According to r2SCAN with HSE06 band edges, K on Ba's site in orthorhombic Ba2SiO4 in Pnma (site 4c at 0.34 0.25 0.92, in the growth that favours it most) (remark: further charges may be stable) has a formation energy with Fermi level in mid gap of -1.12 eV.